First-principles data

With RPBE, we obtain for PtIn$_2$ in Fm$\bar{3}$m, cubic (compare: mixture) an electronic band gap from the Hammer–Hansen–Nørskov (RPBE) functional of 0.00 eV.